Computed values

| Compound | Space group | Method | Remark | Highest phonon wavenumber at q = 0 (without LO–TO splitting) [cm⁻¹] |
|---|---|---|---|---|
| Ni8Sb2P | C2/m, #12 | PBEsol | doubtful: it relaxed to a cell whose proportions differ from the given one's by over 8%; without LO-TO splitting | 482 |